compound  symmetry  case  functional  remark  mean high-frequency relative permittivity  mean long-wavelength refractive index  expt.
Rb2TeBr3Cl3  Cm  -  PBEsol  -  3.779  1.944  -
monoclinic Ca<sub>6</sub>Te<sub>2</sub>S<sub>3</sub>Se  C2, no. 5  cell parameters taken from Sr<sub>6</sub>Te<sub>2</sub>S<sub>3</sub>Se  r²SCAN  -  4.859  2.204  -
rhombohedral BiKSSe  R3m, no. 160  -  PBEsol  -  8.556  2.925  -
monoclinic In<sub>2</sub>O<sub>3</sub>  C2/m, no. 12  cell parameters taken from Y<sub>2</sub>O<sub>3</sub>  r²SCAN  doubtful  5.592  2.365  unstrained In2O3 (Ia-3): electronic permittivity = 4.5, refractive index = 1.95 (at 1250 nm)
monoclinic Bi<sub>2</sub>InTl<sub>3</sub>Ba<sub>4</sub>As<sub>2</sub>  Cm, no. 8  -  PBEsol  doubtful  15.58  3.947  -
KNa2N9  C2/m  -  PBEsol  -  2.331  1.527  -
hexagonal Fr<sub>6</sub>O<sub>2</sub>IBr  P-6m2, no. 187  -  r2SCAN+D4  -  3.435  1.853  -
orthorhombic Ga<sub>2</sub>AlInP<sub>4</sub>  Pmm2, no. 25  -  r2SCAN+D4  -  8.888  2.981  -